The reaction [C6H5N]H* + MoCl5 → [C6H5N]MoCl4* + HCl at a full inhibitor layer of aniline (bound by aniline → C6H6N* + H*; 1.4 per nm²), less one molecule per cell, on dried a-SiO2 with strained, exposed Si sites and 1.4 free OH/nm² (1.45 nm² supercell, gas pressure 10 Pa) was studied in transition-state theory on optB88-vdW//r²SCAN+rVV10 (remark: not checked against measurements; one patch of a glass that a learned potential made; the slab has a lower form; with estimated vibrations), where its log10 of the rate constant of the reaction from the adsorbed state in s⁻¹ (400 °C) equals -0.6.